Calculated properties

formula, space group, system, method, shortest S-Ta distance [Å], shortest S-N distance [Å], distance of S from the nearest ideal Ta site (a vacated one) [Å], distance of S from the nearest vacated N site [Å]
hexagonal N1 Ta1, P-62m, "S_i diffusion, at rest S takes a site of N and pushes that atom out, at the highest saddle for diffusion along [001], S next to 4 Ta and 2 N, host Ta/N displaced off the lattice sites", r2SCAN, 2.19, 2.39, 1.31, 1.4